Simulation summary

At the B2GP-PLYP-D3(BJ)//ωB97X-D3(BJ) level, the gas-phase dissociative ionization e⁻ + SnMeCl2 → SnMeCl + Cl⁺ + 2 e⁻ (remark: not checked against measurements) shows a thermochemical threshold energy at 0 K of 15.33 eV. At the ωB97M-V//ωB97X-D3(BJ) level, the gas-phase dissociative electron attachment e⁻ + SeH(SiMe3) → SeH⁻ + SiMe3 (remark: not checked against measurements) shows a thermochemical threshold energy at 0 K of 1.48 eV. At the ωB97M-V/SMD//B3LYP-D4 level, the rupture of the Si–N linkage upon OH⁻ attack on Si(OH)3–NHSi(OH)3 (a molecular model of silicon nitride) in aqueous media (3 additional explicit water molecules, 1 M etchant, associative mechanism) (remark: this method missed its lab check; the change with temperature is unreliable; ωB97M-V's Si-N barriers are far below those from measured etch rates) shows a Gibbs energy barrier at 80 °C (largest rise from the reactants or any minimum reached first) of 48.6 kJ/mol and a log10 of the Eyring rate per bond in s⁻¹ (80 °C, 1 mol/L of etchant) of 5.7. At the RPBE//rev-vdW-DF2 level, the reaction CHCHCHCCHCHO* + O* → CHCHCHCCHCO* + OH* on Ir(111) shows an activation barrier from the separately adsorbed reactants of 1.83 eV. At the PBEsol on rescaled r2SCAN geometries level, one O atom captured by the Ir monovacancy in orthorhombic iridium silicide (IrSi) in Pnma (remark: not checked against measurements) shows a log10 of the vacancies per host atom needed to trap half of the O (100 °C) of -31.0, a log10 of the vacancies per host atom needed to trap half of the O (400 °C) of -17.2 and a log10 of the vacancies per host atom needed to trap half of the O (800 °C) of -10.8. According to HSE06 on r2SCAN geometries, an O atom (bonded to 2 In, 1 Ga and 1 Zn; 3.59 Å from the defect) at an O vacancy (charge +2; the missing O was bonded to 1 In, 1 Ga and 2 Zn; nearest metals Zn at 2.0 Å, Zn at 2.3 Å, In at 2.6 Å, Ga at 2.6 Å and In at 3.3 Å) in a-In–Ga–Zn–O with cation ratio In:Ga:Zn = 3:1:2 (remark: such values missed their lab check; a learned potential made the glass) has a quadrupole coupling C_Q of ¹⁷O of 1.49 MHz. At the RPBE level, cubic gallium arsenide (GaAs) in F-43m ([111] compression with full transverse and shear relaxation) (remark: past the first instability in r2SCAN) shows a true compressive stress (at 20% compressive strain) of 19.2 GPa and a true compressive stress (at 21% compressive strain) of 19.1 GPa. According to r2SCAN, an In atom (bonded to 5 O; 3.60 Å from the defect) at an O vacancy (charge 0; the missing O was bonded to 1 In and 2 Ga; nearest metals Ga at 2.0 Å, In at 2.1 Å, Ga at 2.3 Å, In at 2.4 Å and In at 3.2 Å) in amorphous In-Ga-O with In:Ga = 2:1 (remark: such values missed their lab check, which had only other elements; a learned potential made the glass) has a quadrupole coupling C_Q of ¹¹⁵In of 165 MHz and a field-gradient asymmetry η of 0.28. At the r2SCAN+rVV10//rev-vdW-DF2 level, the reaction AlBrI3* → AlBrI2* + I* on Al-terminated Al3Ti(110) (remark: this method puts whole depositions too far uphill) shows a reaction energy (each species adsorbed separately) of -1.06 eV. According to transition-state theory on PBE0-D3(BJ), the gas-phase reaction Ge(OiPr)4 + HF → GeF(OiPr)3 + iPrOH (remark: not checked against measurements; the barrier from the reactants' complex may be much higher) has a log10 of the rate per molecule in s⁻¹ under 100 Pa of the co-reactant (200 °C) of 0.3, a log10 of the rate per molecule in s⁻¹ under 100 Pa of the co-reactant (300 °C) of 0.7 and a log10 of the rate per molecule in s⁻¹ under 100 Pa of the co-reactant (400 °C) of 1.0. According to transition-state theory on rev-vdW-DF2//r2SCAN+rVV10, the etch step CF4(g) → CF3 (on 1 Pd) + F (on 3 Pd) (CF4 breaking its C-F bond) on pristine Pd(111) surface (surface area of 1.05 nm² per cell) (remark: not checked against measurements; its electronic state is in doubt) has a log10 of the rate of crossing the barrier in s⁻¹ (from the gas at 1 Torr, per free site, 25 °C) of -31.9, a log10 of the rate of crossing the barrier in s⁻¹ (from the gas at 1 Torr, per free site, 250 °C) of -16.2, a log10 of the rate of crossing the barrier in s⁻¹ (from the gas at 1 Torr, per free site, 600 °C) of -7.6 and a log10 of the rate constant of crossing the barrier in s⁻¹ (from the adsorbed state, 25 °C) of -23.9. At the r2SCAN+rVV10 level, the reaction Hf-O + HF → Hf-F + H-O of one molecule with one Hf-O bond in amorphous Hf2Si2O5N2 (at one 2.04 Å bond picked for a low transition state, with the attacked Hf bonded to 2 N and 3 O, and the leaving O to 3 Hf at angles of 100° and 143° to the bond, with the molecule beside it, before it reacts) (remark: a learned potential made the glass) shows a Bader charge of the attacked Hf of 2.56 e, a Bader charge of the leaving O of -1.28 e, a Bader charge of the molecule's F of -0.82 e and a Bader charge of the transferred H of 0.78 e. At the PBEsol on r2SCAN+rVV10 geometries level, a free-standing (11-20) film of 4 cation layers cut from α (corundum, R-3c) Ga2O3 (indexed on a 5.0 × 5.0 × 13.4 Å cell, bare) (remark: not checked against measurements; it may have no barrier to the lower form; only metastable) shows a surface energy (mean of both faces) of 1.49 J/m², an energy relative to the bulk β (C2/m) phase of 474.4 meV per cation and a magnitude of the difference between its faces' vacuum levels of 0.28 eV. At the rev-vdW-DF2 on r2SCAN+rVV10 geometries level, a single Mo atom on unsupported pristine trigonal-prismatic (1H) monolayer WSe2 at 6% equibiaxial tensile strain (remark: the same calculation in r2SCAN+rVV10 missed its lab check; may not be converged) shows an energy relative to the free atom (at the transition state for passing through) of -1.41 eV. At the RPBE//rev-vdW-DF2 level, the reaction Ru(EtCp)(dmpd)* + H* → Ru(dmpd)* + EtCpH* on Ru(0001) (EtCpH: 1-ethylcyclopentadiene, dmpd: 2,4-dimethylpentadienyl) (remark: this method puts whole depositions too far uphill; an adsorbed state has a lower form, perhaps behind a barrier) shows a reaction energy (each species adsorbed separately) of -0.71 eV. At the ωB97M(2)//PBE0-D3(BJ) level, the gas-phase reaction AlH2(OMe) → AlH3 + HCHO (remark: not checked against measurements) shows a reaction enthalpy at 298 K of 220.6 kJ/mol. According to rev-vdW-DF2//r2SCAN+rVV10, tetrakis(dimethylamido)hafnium adsorbed on a full inhibitor layer of bis(dimethylamino)dimethylsilane (bound by SiMe2(NMe2)2 + H* → SiC4H12N* + C2H7N; 1.4 per nm²) on Cu native-oxide surrogate, Cu2O(100) with 5.6 bridging OH per square nanometer (A = 1.43 nm² per cell) (remark: not checked against measurements) has a molecular adsorption energy (negative if bound) of -0.74 eV. At the B2GP-PLYP-D3(BJ)//ωB97X-D3(BJ) level, gaseous MoCl2(OH)⁻ (quintet, anion of: dichloro(hydroxo)molybdenum) shows an electronic energy of the triplet relative to the quintet of 0.46 eV. According to r2SCAN+rVV10, the reaction O-GaMe2* + O → O-GaMe(CH2)* + OH (hydrogen abstraction by a radical; following O-H* + GaMe3 → O-GaMe2* + CH4; the grafted Ga is bonded to one O and one OH of the surface) on α-cristobalite SiO2(101) with a single-silanol surface concentration of 4.9 × 10¹⁴ cm⁻² (in-plane supercell area of 1.63 nm²) has a highest occupied level of the slab (before the step, relative to vacuum) of -6.75 eV, a lowest unoccupied level of the slab (before the step, relative to vacuum) of -1.49 eV and a change in the cell's outward dipole (at the transition state, from the surface before the step) of -0.01 e Å. According to r2SCAN, P-4m2 Si3Ge doped with 1.5×10²¹ cm⁻³ Bi (12.5% of the Ge sites) (long-range-ordered alloy, regularly spaced neutral dopants, constrained to the pristine r2SCAN cell, no SO coupling) (remark: the same calculation in HSE06 missed its lab check) has a calculated change in the band gap (undoped host with as many electrons in jellium) of -0.006 eV. At the B3LYP-D4/C-PCM with no outer waters level, [Hg(C3H4N2)(OH)(H2O)]⁺(aq) (T-shaped, singlet, ligand bound by 1 ring N, protonated at ring N; ligand, in any protonation state: imidazole) shows a O-H bond length of the most positive H of 0.970 Å, a zero-point energy of 286.2 kJ/mol and a coordination number of Hg of 3. At the ωB97M-V//r2SCAN+rVV10 level, the reaction BH3(g) + H* → BH2* + H2(g) (exchange with a surface group; the two bonds swap partners) at a surface Si atom on H-covered Si(001)-2×1, with one Ge atom just under the site (2.36 nm² cell) (remark: not checked against measurements; other bonds change too) shows a reaction energy (from the separated reactants to the separated products) of 0.08 eV. According to HSE06-D3(BJ)//r2SCAN+rVV10, the reaction Ru(tmm)(CO)3 → Ru(tmm)(CO)2* + CO (Ru(tmm)(CO)3 = tricarbonyl(trimethylenemethane)ruthenium) at a full inhibitor layer of butanethiol (bound by BuSH + OH* → C4H9S* + H2O; 5.2 per nm²) on OH-terminated amorphous InGaZnO4 (6.9 OH nm⁻²) (A = 1.16 nm² per cell) (remark: not checked against measurements; from a constrained structure, not a true saddle; one patch of a glass that a learned potential made; the slab has a lower form) has a transition-state energy (relative to the separated reactants) of 5.63 eV, an activation barrier (from the adsorbed state) of 6.16 eV and a shift of the transition-state energy by the inhibitor (inhibited less uninhibited surface, each at its best site) of 4.91 eV. According to HSE06-D3(BJ) on r2SCAN+rVV10 geometries, one Si atom on defective freestanding ML h-BN (single V_N) (the relaxed defect's two sides differ, and one is called the upper, where it lands from below) has a net spin moment of 1 μB and a calculated gap between the filled and empty levels at Γ (in a periodic sheet of 71 atoms) of 2.27 eV. At the r2SCAN+rVV10//rev-vdW-DF2 level, the reaction MoCp(CO)2(NO)* → Mo(CO)2(NO)* + (Cp)* on Mo(111) (remark: this method puts whole depositions too far uphill) shows a reaction energy (each species adsorbed separately) of -0.22 eV. According to PW6B95-D3(BJ)//ωB97X-D3(BJ), the product-side complex on the gas-phase silylation pathway from HfCl4 + SiH2Cl2 to Hf(SiHCl2)Cl3 + HCl (singlet state) (remark: not checked against measurements) has an enthalpy at 298 K relative to the separated reactants of 153.4 kJ/mol. According to HSE06 on r2SCAN geometries, an In atom (bonded to 6 O at 2.13 to 2.29 Å) (the lower in coupling of 2 such) in In2O3 (amorphous) (sample 4, generated by quenching, no defect introduced) (remark: such values missed their lab check, which had only other elements; a learned potential made the glass) has a quadrupole coupling C_Q of ¹¹⁵In of 136 MHz. According to PBE0-D3(BJ)//ωB97X-D3(BJ), the gas-phase dissociative ionization e⁻ + CH2tBu → tBu + CH2⁺ + 2 e⁻ (parent molecule: neopentyl radical) (remark: not checked against measurements) has a thermochemical threshold energy at 0 K of 14.38 eV. At the harmonic transition-state theory on rev-vdW-DF2 level, Mo(NH3)F6* → Mo(NH3)F5* + F* on the Mo/N-terminated β-Mo2N(001) surface (remark: this method missed its lab check on barriers; the program warned about an electronic state) shows a log10 of the forward rate constant in s⁻¹ (200 °C) of 11.5, a log10 of the forward rate constant in s⁻¹ (300 °C) of 11.8, a log10 of the forward rate constant in s⁻¹ (400 °C) of 12.1 and a log10 of the backward rate constant in s⁻¹ (300 °C, per site at unit coverages) of 5.8. According to RPBE//rev-vdW-DF2, a layer of I adatoms on the Si-terminated HfSi(210) surface (b < c < a setting) (in-plane cell area 1.07 nm²) (remark: not checked against measurements; at best metastable in rev-vdW-DF2) has a mean formation energy per adsorbate (8.4 per nm², against I2(g)) of -0.59 eV. According to rev-vdW-DF2//r2SCAN+rVV10, the reaction Si-H* + HfCp(NMe2)3 → Si-NMe2* + HfH(C5H5)(NMe2)2 (HfCp(NMe2)3 = (cyclopentadienyl)tris(dimethylamido)hafnium) on dimerized Si(100)-(2×1) surface saturated with one H atom per dimer atom (A = 1.18 nm² per cell) (remark: r2SCAN+rVV10 missed its lab check on barriers; a lower path may exist) has an activation barrier (from the adsorbed state) of 1.08 eV and a transition-state energy (relative to the separated reactants) of 0.44 eV. According to PBEsol (partly with r2SCAN force constants) + T-matrix and Boltzmann transport, interstitial C in zinc-blende BP in F-43m (charge +1, 1 unpaired electron, no free-carrier scattering) (remark: the same calculation in r2SCAN missed its lab check on dopants that give free carriers; leaves out scattering by the defect's spin or reorientation; from a small supercell, whose images affect the defect strongly) has a threshold defect concentration (lowering the lattice thermal conductivity at 300 K by 10%) of 2.3e+18 cm⁻³ and a threshold defect concentration (lowering the lattice thermal conductivity at 300 K by 50%) of 4e+19 cm⁻³.